| crystal | symmetry | case | method | remark | result |
|---|---|---|---|---|---|
| CuLaNCl | R3m, no. 160 | at 3 GPa | DFT (PBE) | - | mean atomic volume 22 Å³ per atom |
| In4O4SeS | P-6m2, no. 187 | +1% biaxial strain in the (0001) plane | PBE0 | - | calculated band gap 0.8 eV |
| Ga5P2As2Sb | Cm, no. 8 | - | PBEsol+D3(BJ) | - | directional harmonic mean hole mass ⟨1/m_h*⟩⁻¹ 0.108 mₑ |
| TiSi4C5 | R3m, no. 160 | - | SevenNet-l3i5 (machine-learned potential) | without LO-TO splitting | maximum zone-center phonon frequency (no LO-TO splitting) 830 cm^-1 |
| Tl4V2O7 | P-3m1 | - | r2SCAN meta-GGA | - | formation energy -1.9 eV atom⁻¹ |
| Li3P (trilithium phosphide) | P6/mmm, no. 191 | - | DFT (PBE) | - | electron effective mass m* 0.40 mₑ |
| NiCoGe2 | Pmn2_1, no. 31 | +2% biaxial strain in the (001) plane | PET-OMAD-S (machine-learned potential) | - | mean atomic volume 13 Å³ per atom |
| SnTiO4 | Pnc2, no. 30 | - | GW (G0W0 from PBE) | - | calculated E_g (direct) 4.223 eV |
| HfTiO4 | P-4m2 | - | AM05 | - | mean atomic volume 10 Å³ per atom |
| AgTlSe2 | I-4m2 | - | MACE-MPA-0 (machine-learned potential) | - | formation energy 0.0 eV atom⁻¹ |
| ordered Hf0.75Zr0.25Se2 | C2/m, no. 12 | +2% biaxial strain in the (100) plane | PET-OMat-S+D3(BJ) (machine-learned potential) | - | mean atomic volume 25 Å³ per atom |
| ZnCdMg4O6 | P2/m, no. 10 | at 4 GPa | DFT (PBEsol) | - | calculated band gap 2.5 eV |
| NiFeO2 | Fd-3m, no. 227 | - | r2SCAN meta-GGA | not the ground state; doubtful: it includes the strain energy of another functional's geometry | configurational energy (R-3m ordering taken as zero) 3.858 meV/atom |
| LaFe2Ge2 | I4/mmm | - | DFT (PBEsol) | - | mean atomic volume 17 Å³ per atom |
| TiHfSr2O6 | I4/m, no. 87 | +2.25% biaxial strain in the (001) plane | MACE-MPA-0+D3(BJ) (machine-learned potential) | - | mean atomic volume 13 Å³ per atom |
| ScPb2TaO6 | Amm2 | -0.5% uniaxial strain along [001] | PBEsol0 | - | calculated E_g (direct) 4.484 eV |